Simulation summary

r2SCAN run on Ga7Mn2Mg3 (C2/c) finished: largest spin moment within a sphere = 2.92 μB, best other order less best altermagnet = -3.3 meV per magnetic atom
r2SCAN run on LaRhAl4 (Pmma) finished: mean Bader basin volume (La) = 23.1 Å³, mean Bader basin volume (Rh) = 35.6 Å³, mean Bader basin volume (Al) = 14.0 Å³
HSE06 run on AlSrTlF6 (Imma) finished: theoretical least direct gap = 6.61 eV, theoretical band gap with spin-orbit coupling = 6.21 eV, theoretical least direct gap with spin-orbit coupling = 6.36 eV
r2SCAN run on ReUB4 (Pbam) finished: field gradient Vzz (Re) = 5.12 ×10²¹ V/m², field gradient's asymmetry (Re) = 0.72, quadrupole coupling size (Re) = 240 MHz, highest NQR line (Re) = 66.6 MHz
r2SCAN run on CuFeSe4 (P2/m) finished: mean Bader charge (Cu) = 0.54 e, mean Bader charge (Fe) = 0.93 e, mean Bader charge (Se) = -0.37 e
r2SCAN run on Cu3TeO3Cl3 (P-1) finished: electron density of states mass = 8.4 m_e, effective density of conduction states at 300 K = 6.1e+20 per cm³, distance to the next conduction band of its spin = 0.00 eV, hole mass = 22 m_e, hole density of states mass = 11 m_e, effective density of valence states at 300 K = 9e+20 per cm³
r2SCAN run on CaPd2Ag3 (P6/mmm) finished: wavelength (dip in reflectance) = 440 nm, reflectance (dip in reflectance) = 40 %
r2SCAN shifted to the HSE06 gap + spin-orbit coupling run on Ca4BiSbS (I4mm) finished: refractive index at 589 nm (across c) = 3.63, refractive index at 589 nm (along c) = 3.55
r2SCAN run on In2Cu2Pd2TiHf (P-4m2) finished: elastic constant (C11) = 231 GPa, elastic constant (C12) = 73.3 GPa, elastic constant (C13) = 137 GPa, elastic constant (C33) = 165 GPa, elastic constant (C44) = 77.3 GPa, elastic constant (C66) = 15.6 GPa
r2SCAN run on ZnCu7Ca2 (P-4m2) finished: field gradient Vzz (Ca) = 1.11 ×10²¹ V/m², field gradient's asymmetry (Ca) = 0.22, quadrupole coupling size (Ca) = 1.10 MHz, highest NQR line (Ca) = 0.234 MHz, field gradient Vzz (Zn) = 1.55 ×10²¹ V/m², field gradient's asymmetry (Zn) = 0.00
r2SCAN run on Zn3Ag (Pmmn) finished: width of hyperbolic range = 0.00 eV, mean interband ε2 from 800 to 2500 nm = 19
r2SCAN+rVV10 run on SnNi2Te3 (P-3m1) finished: shear modulus = 24.6 GPa, Young's modulus = 64.0 GPa, Poisson ratio = 0.30, density = 7.67 g/cm³, hydrostatic bulk modulus = 51.1 GPa, universal anisotropy index = 1.4